First-principles data

PBEsol ΔSCF on r2SCAN+rVV10 geometries run on hydroxylated wurtzite ZnO(0001), with 5.6 bridging OH per nm², Zn atom (in CH3Zn; bonded to C, and to 2 O of the surface) of the adsorbed product of the step O-H* + ZnMe2 → O-ZnMe* + CH4, coverage 0.92 per nm² (remark: its lab check passed, but had no case like this; the slab has an unscreened polarization field; the slab's own field lowers the top's lines by roughly 0.2 eV against the substrate's; its calibration, in a metal, may not carry over; the product may have lower forms) finished: core-level Zn 2p3/2 binding energy (from the vacuum level of the adsorbate-free surface, calibrated to one measured line) = 1024.84 eV